Simulation summary

- BuOH adsorbed on Ru(0001), with a quarter layer of O in hcp hollows (2×2), coverage 0.99 per nm², intact: vdW-DF2 (remark: not checked against measurements) binding energy to the surface (negative if bound) -1.01 eV